SrNiN (P4/mmm) was studied in r2SCAN, where its formation energy equals -0.64 eV/atom.

Hf2Ta2PTe4 (P4/m) was studied in a learned potential, on a structure that the potential relaxed and DFT didn't, where its volume by a learned potential, on a structure that it relaxed and DFT didn't equals 29.30 Å³ per atom, its formation energy by a learned potential, on a structure that it relaxed and DFT didn't equals -0.714 eV per atom and its energy above rivals by a learned potential, on a structure that it relaxed and DFT didn't equals 231 meV per atom.

Within r²SCAN+rVV10, Ba$_{3}$Mn$_{2}$Cd$_{4}$Sb$_{6}$ (P$\bar{3}$m1) is found to have a formation energy of -0.68 eV/atom.

Be(OH)F (Pmn2$_{1}$) was studied in HSE06, where its magnetic moment equals 0.00 μB/atom.